interstitial H in amorphous InGaZnO4 of low density (4.75 g/cm³), mean over samples by HSE06 (relaxed in HSE06) + transition-state theory with r2SCAN prefactors (remark: a learned potential made the glass; the activation energy is too high, to judge by measurements) => common logarithm of the defect's diffusion coefficient in cm² s⁻¹, charge state +1, 100 °C -20.5, common logarithm of the defect's diffusion coefficient in cm² s⁻¹, charge state +1, 200 °C -16.5, common logarithm of the defect's diffusion coefficient in cm² s⁻¹, charge state +1, 300 °C -14.0, common logarithm of the defect's diffusion coefficient in cm² s⁻¹, charge state +1, 400 °C -12.1